Computed values

diamond cubic elemental silicon, defect pair of substitutional Au and an interstitial Mn atom, charge +1, spin 3/2, about C3v symmetry, nucleus: Si with 4 Si at 2.35 to 2.42 Å and 1 Mn at 2.77 Å, 2.77 Å from the atom with the most spin, mean of 3 alike by HSE06 hybrid DFT (remark: may be spin-contaminated; sensitive to the k-mesh; the isotropic part lacks core polarization) → principal ²⁹Si hyperfine value (smallest in size) -3.55 MHz, principal ²⁹Si hyperfine value (middle in size) -4.24 MHz, principal ²⁹Si hyperfine value (largest in size) -8.08 MHz
α-Al2O3 (space group R-3c), Cl on O's site next to Si on Al's site, charge +1, spin 1/2, about C1 symmetry, nucleus: Si with 3 O at 1.68 to 1.73 Å and 1 Cl at 2.38 Å, part of the defect and with the most spin by HSE06 hybrid DFT (remark: this charge is never the stable one; the isotropic part lacks core polarization) → principal ²⁹Si hyperfine value (smallest in size) -2219 MHz, principal ²⁹Si hyperfine value (middle in size) -2220 MHz, principal ²⁹Si hyperfine value (largest in size) -2373 MHz
zircon-type hafnium(IV) silicate, defect pair of a F-on-O substitution and a Hf vacancy defect, charge 0, spin 1/2, about C1 symmetry, nucleus: Si with 4 O at 1.60 to 1.69 Å, 1.69 Å from the atom with the most spin by HSE06 hybrid DFT (remark: this charge is never the stable one; the isotropic part lacks core polarization) → principal ²⁹Si hyperfine value (smallest in size) 31.0 MHz, principal ²⁹Si hyperfine value (middle in size) 33.6 MHz, principal ²⁹Si hyperfine value (largest in size) 34.4 MHz
4H-carborundum (space group P63mc), defect pair of a Mg-on-Si substitution and a Sc-on-Si substitution, 4H polytype, charge +1, spin 2, on the hexagonal site of Si and the quasi-cubic site of Si, about Cs symmetry, nucleus: Si with 4 C at 1.86 to 1.89 Å, 5.98 Å from the atom with the most spin, mean of 2 alike by HSE06 hybrid DFT (remark: the ground state is unsure; the isotropic part lacks core polarization) → principal ²⁹Si hyperfine value (smallest in size) 7.02 MHz, principal ²⁹Si hyperfine value (middle in size) 8.24 MHz, principal ²⁹Si hyperfine value (largest in size) 8.57 MHz
alpha-quartz silicon(IV) oxide (space group P3221), defect pair of a B-on-Si substitution and a Zr-on-Si substitution, charge 0, spin 1/2, about C1 symmetry, nucleus: Si with 4 O at 1.60 to 1.62 Å, 3.32 Å from the atom with the most spin by HSE06 hybrid DFT (remark: the isotropic part lacks core polarization) → principal ²⁹Si hyperfine value (smallest in size) -0.05 MHz, principal ²⁹Si hyperfine value (middle in size) 0.84 MHz, principal ²⁹Si hyperfine value (largest in size) 0.95 MHz
zinc blende SiGe (space group F-43m), defect pair of a Ga-on-Si substitution and a Si vacancy defect, an ordered alloy, charge 0, spin 1/2, about C1 symmetry, nucleus: Si with 4 Ge at 2.39 to 2.43 Å, 5.95 Å from the atom with the most spin by HSE06 hybrid DFT (remark: the isotropic part lacks core polarization) → principal ²⁹Si hyperfine value (smallest in size) -19.8 MHz, principal ²⁹Si hyperfine value (middle in size) -20.5 MHz, principal ²⁹Si hyperfine value (largest in size) -35.4 MHz
β-trisilicon tetranitride, interstitial Ir atom, charge 0, spin 1/2, about C1 symmetry, nucleus: Si with 4 N at 1.72 to 1.77 Å, 2.69 Å from the atom with the most spin by HSE06 hybrid DFT (remark: the isotropic part lacks core polarization) → principal ²⁹Si hyperfine value (smallest in size) 1.56 MHz, principal ²⁹Si hyperfine value (middle in size) 2.28 MHz, principal ²⁹Si hyperfine value (largest in size) 2.74 MHz
orthorhombic disilicon dinitride oxide (space group Cmc21), defect pair of a B-on-Si substitution and an O-on-N antisite defect, charge -1, spin 1/2, about C1 symmetry, nucleus: Si with 1 O at 1.64 Å, 3 N at 1.71 to 1.78 Å and 1 B at 2.27 Å, 2.27 Å from the atom with the most spin by HSE06 hybrid DFT (remark: this charge is never the stable one; the isotropic part lacks core polarization) → principal ²⁹Si hyperfine value (smallest in size) 6.79 MHz, principal ²⁹Si hyperfine value (middle in size) 7.65 MHz, principal ²⁹Si hyperfine value (largest in size) -28.2 MHz
monoclinic HfO2 (space group P21/c), Si on Hf's site next to Si on Hf's site, charge -1, spin 1/2, about C1 symmetry, nucleus: Si with 3 O at 1.67 to 1.70 Å, part of the defect and with the most spin by HSE06 hybrid DFT (remark: this charge is never the stable one; the isotropic part lacks core polarization) → principal ²⁹Si hyperfine value (smallest in size) -1594 MHz, principal ²⁹Si hyperfine value (middle in size) -1595 MHz, principal ²⁹Si hyperfine value (largest in size) -1772 MHz